Within r2SCAN, Cl at the Σ13 (510)[001] symmetric tilt grain boundary in bcc Mo (substitutional at the most compressed Mo site, one solute per 0.76 nm²) (remark: this method missed its lab check) is found to have a segregation energy from a substitutional site in bulk Mo (negative if bound) of -0.96 eV.
Within rev-vdW-DF2//r²SCAN+rVV10, the reaction GaCH3(g) + H* → GaH(CH3)* (insertion in a surface bond) at a surface P atom on H-passivated In0.5Ga0.5P(001) with a 2×2 reconstruction (one H atom per surface dimer, 1.28 nm² supercell) (remark: not checked against measurements; one random arrangement of the alloy) is found to have an activation barrier (from the adsorbed state) of 0.53 eV, a transition-state energy (relative to the separated reactants) of -0.20 eV and a reverse barrier of 1.12 eV.
A Zn atom (bonded to 5 O; 3.29 Å from the defect) at an O vacancy holding one H (charge +1; as H on metal; the missing O was bonded to 1 In, 1 Ga and 1 Zn; nearest metals Ga at 2.0 Å, Zn at 2.3 Å, In at 2.7 Å, Zn at 3.3 Å and Zn at 3.5 Å) in a-In–Ga–Zn–O with cation ratio In:Ga:Zn = 1:3:6 was studied in r2SCAN (remark: such values missed their lab check; a learned potential made the glass; includes a lasting rearrangement of the glass; the sign means little, as η is near 1), where its quadrupole coupling C_Q of ⁶⁷Zn equals 13.3 MHz and its field-gradient asymmetry η equals 0.98.
An F atom (in F4S; bonded to S; F-S 1.55 Å; one of 2 alike) of reacted SF6 (split into F4S (on Co) and 2 × F (on Co)) on clean Co(0001) (surface coverage 1.19 nm⁻²) was studied in r²SCAN ΔSCF on r²SCAN+rVV10 geometries (remark: not checked against measurements; other products may be lower), where its initial-state part of the F 1s shift (relative to F bonded to S in gaseous SF6, after adding the adsorbate-free surface's work function) equals 0.98 eV.
gaseous AlMe3(SMe2) (name: (dimethyl sulfide)trimethylaluminium) was studied in binary-encounter-Bethe (BEB) theory on Hartree-Fock orbitals with an ωB97M-V threshold (remark: not checked against measurements), where its total electron-impact ionization cross section at 10 eV equals 0.378 Å², its total electron-impact ionization cross section at 12 eV equals 1.34 Å², its total electron-impact ionization cross section at 15 eV equals 3.50 Å², its total electron-impact ionization cross section at 20 eV equals 8.59 Å², its total electron-impact ionization cross section at 30 eV equals 15.6 Å² and its total electron-impact ionization cross section at 50 eV equals 21.1 Å².
Within LAK on r²SCAN geometries, a Ga atom (bonded to 5 O at 1.84 to 2.27 Å) in a-In–Ga–Zn–O with cation ratio In:Ga:Zn = 2:1:1 (melt-quench model no. 3, without defects) (remark: such values missed their lab check; a learned potential made the glass) is found to have a quadrupole coupling C_Q of ⁷¹Ga of 12.1 MHz.
The reaction [C2H3O2]* + Hf(NEtMe)4 → NEtMe* + [C2H3O2]Hf(NEtMe)3 (Hf(NEtMe)4 = tetrakis(ethylmethylamido)hafnium) at a full inhibitor layer of acetic acid (bound by AcOH + NH2* → C2H3O2* + NH3; 4.3 per nm²), less one molecule per cell, on a-Si3N4 with an areal density of 4.3 per nm² for NH2 and 4.3 per nm² for NH (surface cell area 1.16 nm²) was studied in r²SCAN+rVV10 (remark: not checked against measurements; crowded by its periodic images; from a constrained structure, not a true saddle; its edge-sharing tetrahedra may be unusually reactive; one patch of a glass that a learned potential made; the slab has a lower form), where its activation barrier (from the adsorbed state) equals 2.15 eV.
Within r²SCAN+rVV10, oxygen-deficient antipolar Pbca HfO2 with cation fractions of 12.5% Al and 6.25% Ti compensated by vacancies at 3.12% of the oxygen positions (unstressed, disorder represented by a single Hf26Al4Ti2O62 quasirandom cell) is found to have an effective coordination number of Al of 5.0, a mean bond length of Al of 1.915 Å, an effective coordination number of Hf of 6.7, a mean bond length of Hf of 2.121 Å, an effective coordination number of Ti of 6.1 and a mean bond length of Ti of 2.026 Å.
the reaction MoH2(Cp)* → MoH(Cp)* + H* on Si-terminated tetragonal MoSi2(112) was studied in r²SCAN+rVV10//rev-vdW-DF2 (remark: the same calculation in rev-vdW-DF2 missed its lab check), where its activation barrier from the adsorbed reactant equals 0.02 eV.
An O atom (bonded to 1 In and 2 Ga at 1.87 to 2.20 Å) in amorphous InGaZnO4 generated with a cooling rate of 270 K/ps (melt-quench model no. 2, without defects) was studied in HSE06 on r²SCAN geometries (remark: such values missed their lab check; a learned potential made the glass), where its quadrupole coupling C_Q of ¹⁷O equals 5.73 MHz.
Within r²SCAN+rVV10, a vacuum-separated Hf0.5Zr0.5O2 (111) slab containing 5 cation planes and constructed from the non-centrosymmetric orthorhombic structure (space group Pca2_1) (alternating hafnium and zirconium planes, polar direction c, 1 by 2 cell of area 91 Å² in which the positive face gains 3 OH⁻ and the negative face gains 3 H⁺) (remark: not checked against measurements) is found to have a spacing between cation layers 1 and 2 (counted from the polarization's positive face) of 2.919 Å, a spacing between cation layers 2 and 3 (counted from the polarization's positive face) of 2.913 Å, a spacing between cation layers 3 and 4 (counted from the polarization's positive face) of 2.938 Å and a spacing between cation layers 4 and 5 (counted from the polarization's positive face) of 2.939 Å.
Within transition-state theory on PBEsol with r²SCAN+rVV10's prefactor, a single Ni adatom on Al(111) (remark: the same calculation in r2SCAN+rVV10 missed its lab check on barriers) is found to have a rate per path of hopping in the easiest direction (25 °C) of 6.2e+10 s⁻¹ and a rate per path of hopping in the easiest direction (100 °C) of 1.3e+11 s⁻¹.
An O atom (bonded to 2 In and 2 Zn at 2.00 to 2.21 Å) in amorphous In-Ga-Zn oxide (In:Ga:Zn = 4:2:3) (defect-free, quenched sample 1) was studied in HSE06 on r²SCAN geometries (remark: such values missed their lab check; a learned potential made the glass), where its quadrupole coupling C_Q of ¹⁷O equals 2.96 MHz.
The reaction O-H* + SiMe2(NMe2)2 → O-SiMe2(NMe2)* + HNMe2 (first ligand exchange) on α-cristobalite SiO2(101) terminated by 4.9 non-geminal single silanol groups per nm² (1.63 nm² supercell) was studied in RPBE//r²SCAN+rVV10 (remark: r2SCAN+rVV10 missed its lab check on barriers; a higher saddle may lie on the way), where its activation barrier (from the adsorbed state) equals 0.69 eV and its transition-state energy (relative to the separated reactants) equals 0.83 eV.
Within CCSD(T)//ωB97X-D3(BJ), the gas-phase dissociative electron attachment e⁻ + Ta(O)Me3 → TaMe3⁻ + O (remark: not checked against measurements; a ground state's spin is unsure) is found to have a thermochemical threshold energy at 0 K of 8.27 eV.
a free-standing (110) film of 3 cation layers cut from zinc blende (F-43m) AlN (indexed with a = 4.4 Å, b = 4.4 Å, c = 4.4 Å, no adsorbates) was studied in r²SCAN+rVV10 (remark: this method missed its lab check), where its change from the bulk in the spacing between cation layers 1 and 2 (counted from the surface, mean of both faces) equals -10.3 %.
Within r²SCAN+rVV10, a single Ru adatom on Cu(100) with Pt in a quarter of its top layer (remark: this method missed its lab check on metal adatoms; probably depends on the cell's size; the added element's arrangement is assumed; one such structure, met by chance) is found to have an adsorption energy from the free atom, once it has entered or rearranged the surface of -4.681 eV.
Within ωB97M-V//ωB97X-D3(BJ), the gas-phase ion-pair formation e⁻ + SbEt3 → SbEt2⁻ + C2H5⁺ + e⁻ (remark: not checked against measurements) is found to have a thermochemical threshold energy at 0 K of 9.38 eV.
Within r2SCAN, O at the Σ9 (221)[1-10] symmetric tilt grain boundary in fcc Rh (interstitial impurity, 1.15 impurity atoms per nm²) is found to have a shortest O-Rh distance of 2.04 Å, a Bader charge of the O solute of -0.88 e and an expansion normal to the boundary, relative to the clean one of 0.06 Å.
Within ωB97M-V/C-PCM//B3LYP-D4, the aqueous hydrolysis of the Si-N bond of Si(OH)3-N(SiH3)2 (Si3N4 cluster model) assisted by ethylenediamine (EDA) (microsolvated by 3 extra waters, 1 mol/L etchant, associative route) (remark: this method missed its lab check; ωB97M-V's Si-N barriers are far below those from measured etch rates) is found to have a Gibbs energy barrier at 25 °C (largest rise from the reactants or any minimum reached first) of 60.4 kJ/mol and a log10 of the Eyring rate per bond in s⁻¹ (25 °C, 1 mol/L of etchant) of 2.2.
Within transition-state theory on RPBE//r²SCAN+rVV10, the etch step CH3F(g) → CH3 (on 1 Al and 2 Ni) + F (on 1 Al) (CH3F breaking its C-F bond) on NiAl (110) surface, no adsorbates (0.92 nm² supercell) (remark: not checked against measurements) is found to have a log10 of the rate of crossing the barrier in s⁻¹ (from the gas at 1 Torr, per free site, 25 °C) of -11.2, a log10 of the rate of crossing the barrier in s⁻¹ (from the gas at 1 Torr, per free site, 250 °C) of -4.9 and a log10 of the rate of crossing the barrier in s⁻¹ (from the gas at 1 Torr, per free site, 600 °C) of -1.2.
the gas-phase protolysis Ir(CH2CHCH2)(CO)3 + HCOOH → Ir(HCOO)(CO)3 + CH3CHCH2 was studied in transition-state theory with Eckart tunneling on PW6B95-D3(BJ)//ωB97X-D3(BJ) (remark: the same calculation in ωB97M-V missed its lab check on rates), where its log10 of the rate constant in cm³ molecule⁻¹ s⁻¹ (100 °C, high-pressure limit) equals -28.3, its log10 of the rate constant in cm³ molecule⁻¹ s⁻¹ (200 °C, high-pressure limit) equals -25.4, its log10 of the rate constant in cm³ molecule⁻¹ s⁻¹ (300 °C, high-pressure limit) equals -23.5 and its log10 of the rate constant in cm³ molecule⁻¹ s⁻¹ (400 °C, high-pressure limit) equals -22.1.
Within ωB97M(2)//PBE0-D3(BJ), the gas-phase reaction Nb(OEt)5 → Nb(OH)(OEt)4 + C2H4 (remark: not checked against measurements) is found to have a reaction enthalpy at 298 K of 64.2 kJ/mol.
Within CCSD(T)//ωB97X-D3(BJ), the gas-phase dissociative ionization e⁻ + CH3C≡CH → CH3CC⁺ (rearranged) + H + 2 e⁻ (parent molecule: propyne) is found to have a thermochemical threshold energy at 0 K of 14.34 eV.
WCl6 adsorbed on the clean, buckled-dimer Si(100)-p(2×2) surface (molecularly adsorbed at 0.85 per nm²) was studied in r²SCAN+rVV10 (remark: partly dissociated, with a bond stretched by over 18%; at best metastable, as a reacted form is lower in r2SCAN+rVV10), where its net Bader charge on the adsorbate equals -1.62 e, its vacuum level shift on adsorption equals 0.38 eV and its magnitude of the adsorbate's Hirshfeld spin moment equals 2.01 μB.
Within r²SCAN+rVV10, the reaction O-H* + Mo(NtBu)2(NMe2)2 → O-Mo(NtBu)(NHtBu)(NMe2)2* (Mo(NtBu)2(NMe2)2 = bis(tert-butylimido)bis(dimethylamido)molybdenum) on amorphous TiO2 with 4.1 OH per nm² (1.46 nm² cell) (remark: one patch of a glass that a learned potential made) is found to have a H-N distance at the transition state (a bond that the reaction forms) of 1.35 Å, a Mo-O distance at the transition state (a bond that the reaction forms) of 2.24 Å, a O-H distance at the transition state (a bond that the reaction breaks) of 1.16 Å and a lower bound on the transition state's imaginary frequency of 964 cm-1.
gaseous Mo(CO)2(N2)⁺ (cation of: dicarbonyl(dinitrogen)molybdenum) was studied in ωB97M-V//ωB97X-D3(BJ) (remark: a ground state's spin is unsure), where its ground-state spin multiplicity equals 4.
the reaction Al(C2H5)(Cp)* → Al(Cp)* + C2H5* on Al/Ir-terminated IrAl(110) was studied in optB88-vdW//rev-vdW-DF2 (remark: the same calculation in rev-vdW-DF2 missed its lab check; no saddle, as the path falls straight to the products), where its energy of the proposed path's top above the adsorbed reactant equals 1.08 eV.
the β polymorph of Ga2O3 (C2/m) with 6.3×10²⁰ tantalum atoms per cm³ in place of 1.67% of its gallium atoms (charge-neutral periodic doping, site bonded to 6 oxygen atoms, cell fixed to the undoped r2SCAN lattice, no spin-orbit interaction) was studied in TASK on r²SCAN geometries (remark: the same calculation in HSE06 missed its lab check), where its rise of the absorption edge (undoped host with as many electrons in rigid bands) equals 0.781 eV, its optical effective mass (undoped host with as many electrons in rigid bands) equals 0.406 m_e and its unscreened plasma energy (undoped host with as many electrons in rigid bands) equals 1.47 eV.
The reaction BuPO3H2 → O2P(OH)Bu* + H* (by O-H scission; BuPO3H2 = butylphosphonic acid) on bare TiSi2(001) in the C54 phase (surface cell area 1.57 nm²) was studied in rev-vdW-DF2//r²SCAN+rVV10 (remark: r2SCAN+rVV10 missed its lab check on barriers; the slab has a lower form), where its activation barrier (from the adsorbed state) equals 0.58 eV and its transition-state energy (relative to the separated reactants) equals -1.79 eV.
Within transition-state theory on HSE06-D3(BJ)//r²SCAN+rVV10, the etch step F2(g) → F (on a further Ge) + F (on its neighbour Ge and a further Ge), with the surface's Ge-Ge parted (the first reaction of F2 near the Si-Ge back bond of (*Ge)2SiF2; once the site has reacted with 1 F2) on Si0.5Ge0.5(100) 2×1 with a single F bonded to each dimer atom (at a site where one Ge atom starts bonded to Si at 2.37, Ge at 2.43, Ge at 2.44, Ge at 2.44 Å, 1.22 nm² cell) (remark: r2SCAN+rVV10 missed its lab check on barriers; another bond may react more easily; one random arrangement of the alloy) is found to have a log10 of the rate of crossing the barrier in s⁻¹ (from the gas at 1 Torr, per free site, 25 °C) of 2.0, a log10 of the rate of crossing the barrier in s⁻¹ (from the gas at 1 Torr, per free site, 250 °C) of 2.6 and a log10 of the rate of crossing the barrier in s⁻¹ (from the gas at 1 Torr, per free site, 600 °C) of 3.0.
Within r²SCAN+rVV10//rev-vdW-DF2, the reaction Pt(CH3)(Cp)* → Pt(Cp)* + CH3* on Si-terminated PtSi(011) (axes b < a < c) (remark: this method puts whole depositions too far uphill; the surface itself rearranges) is found to have a reaction energy (each species adsorbed separately) of -1.39 eV.